formula, case, method, shortest adsorbate-to-substrate H–Si bond distance [Å]
atomic H adsorbed on Si-terminated CoSi₂(111) precovered with 6.1 H per nm², 1.49 nm² cell, rev-vdW-DF2, 1.51